Simulation summary

When a Ga atom (bonded to 4 O; 2.70 Å from the defect) at an O vacancy (charge +2; the missing O was bonded to 1 In and 2 Ga; nearest metals In at 2.1 Å, Ga at 2.2 Å, Ga at 2.3 Å, Ga at 2.7 Å and Ga at 3.2 Å) in a-InGaO (In:Ga = 1:1) is calculated with HSE06 on r2SCAN geometries (remark: such values missed their lab check; a learned potential made the glass; includes a lasting rearrangement of the glass), the ⁷¹Ga C_Q is 21.2 MHz.

When a Ga atom (bonded to 4 O; 3.96 Å from the defect) at interstitial H (charge -1; as H on metal; nearest metals In at 1.8 Å, In at 2.8 Å, Ga at 3.0 Å, Zn at 3.2 Å and In at 3.3 Å) in amorphous InGaZnO4 of low density (5.24 g/cm³) is calculated with r²SCAN (remark: such values missed their lab check; a learned potential made the glass; usually not the lowest form at this charge; includes a lasting rearrangement of the glass; the sign means little, as η is near 1), the ⁷¹Ga C_Q is -19.1 MHz and the η_Q is 0.91.

We ran HSE06 on r2SCAN geometries on a Ga atom (bonded to 5 O at 1.89 to 2.12 Å) in amorphous In-Ga-Zn oxide (In:Ga:Zn = 1:2:1) (defect-free, quenched sample 1) (remark: such values missed their lab check; a learned potential made the glass) and found that its ⁷¹Ga C_Q is -18.7 MHz.

When a Ga atom (bonded to 5 O; to 4 O without the defect; 3.57 Å from the defect) at interstitial H (charge -1; as a hydroxyl; nearest metals Ga at 2.4 Å, Ga at 2.7 Å, In at 2.7 Å, Ga at 2.9 Å and Ga at 3.6 Å) in amorphous In-Ga oxide (In:Ga = 1:5) is calculated with LAK on r2SCAN geometries (remark: such values missed their lab check; a learned potential made the glass; metals trap two of the electrons, and in HSE06 such forms are almost never as stable as charge +1; includes a lasting rearrangement of the glass), the ⁷¹Ga C_Q is 11.2 MHz.

We ran r²SCAN on a Ga atom (bonded to 4 O; 3.39 Å from the defect) at interstitial H (charge -1; as H on metal; nearest metals Zn at 1.6 Å, Zn at 1.8 Å, Zn at 2.8 Å, Zn at 3.2 Å and Ga at 3.3 Å) in a-GaZnO (Ga:Zn = 1:2) (remark: such values missed their lab check; a learned potential made the glass; usually not the lowest form at this charge; includes a lasting rearrangement of the glass) and found that its ⁷¹Ga C_Q is 20.0 MHz and its η_Q is 0.29.

We ran HSE06 on r2SCAN geometries on a Ga atom (bonded to 4 O and 1 H; to 4 O without the defect; 1.85 Å from the defect) at interstitial H (charge -1; as H on metal; nearest metals Ga at 1.6 Å, Ga at 1.9 Å, Ga at 2.8 Å, Ga at 2.9 Å and Ga at 2.9 Å) in Ga2O3 in the amorphous phase (remark: such values missed their lab check; a learned potential made the glass; usually not the lowest form at this charge; the sign means little, as η is near 1) and found that its ⁷¹Ga C_Q is 10.5 MHz.

We ran LAK on r2SCAN geometries on a Ga atom (bonded to 4 O; 3.25 Å from the defect) at interstitial H (charge +1; as a hydroxyl; nearest metals Ga at 2.4 Å, Zn at 2.5 Å, Zn at 2.6 Å, Zn at 3.1 Å and Ga at 3.2 Å) in a-In–Ga–Zn–O with cation ratio In:Ga:Zn = 5:1:3 (remark: such values missed their lab check; a learned potential made the glass; includes a lasting rearrangement of the glass) and found that its ⁷¹Ga C_Q is -12.7 MHz.

We ran HSE06 on r2SCAN geometries on a Ga atom (bonded to 5 O; 3.19 Å from the defect) at an O vacancy holding two H (charge +2; as one H on metal and a hydroxyl; the missing O was bonded to 2 In and 2 Zn; nearest metals Zn at 1.8 Å, In at 2.1 Å, In at 2.4 Å, Zn at 3.0 Å and Ga at 3.4 Å) in a-In–Ga–Zn–O with cation ratio In:Ga:Zn = 1:1:2 (remark: such values missed their lab check; a learned potential made the glass; the sign means little, as η is near 1) and found that its ⁷¹Ga C_Q is 18.0 MHz.

We ran HSE06 on r2SCAN geometries on a Ga atom (bonded to 4 O; 3.42 Å from the defect) at interstitial H (charge +1; as a hydroxyl; nearest metals Zn at 2.4 Å, In at 2.4 Å, Zn at 2.6 Å, Ga at 2.7 Å and Zn at 2.9 Å) in a-In–Ga–Zn–O with cation ratio In:Ga:Zn = 2:2:1 (remark: such values missed their lab check; a learned potential made the glass) and found that its ⁷¹Ga C_Q is 31.9 MHz.

When a Ga atom (bonded to 4 O; 3.66 Å from the defect) at an O vacancy (charge 0; the missing O was bonded to 1 In and 1 Ga; nearest metals Ga at 1.6 Å, In at 1.7 Å, Ga at 2.8 Å, Zn at 3.0 Å and Ga at 3.7 Å) in amorphous In-Ga-Zn oxide (In:Ga:Zn = 1:4:1) is calculated with HSE06 on r2SCAN geometries (remark: such values missed their lab check; a learned potential made the glass), the ⁷¹Ga C_Q is -13.0 MHz.

We ran LAK on r2SCAN geometries on a Ga atom (bonded to 5 O; 3.78 Å from the defect) at interstitial H (charge -1; as H on metal; nearest metals Ga at 1.6 Å, Ga at 2.4 Å, Zn at 2.4 Å, Ga at 2.8 Å and Zn at 2.9 Å) in a-In–Ga–Zn–O with cation ratio In:Ga:Zn = 1:3:2 (remark: such values missed their lab check; a learned potential made the glass; usually not the lowest form at this charge; includes a lasting rearrangement of the glass) and found that its ⁷¹Ga C_Q is 25.6 MHz.

We ran r²SCAN on a Ga atom (bonded to 4 O; 2.91 Å from the defect) at an O vacancy holding two H (charge 0; as two H on metals; the missing O was bonded to 2 In and 2 Zn; nearest metals Zn at 1.9 Å, In at 2.2 Å, Zn at 2.5 Å, In at 2.5 Å and Zn at 3.0 Å) in a-In–Ga–Zn–O with cation ratio In:Ga:Zn = 3:1:1 (remark: such values missed their lab check; a learned potential made the glass) and found that its ⁷¹Ga C_Q is -20.6 MHz and its η_Q is 0.44.